Simulation summary

[PBE] Mo6SbSe8 (R-3): density of states within about 0.4 eV of the Fermi level = 0.424 states/eV per atom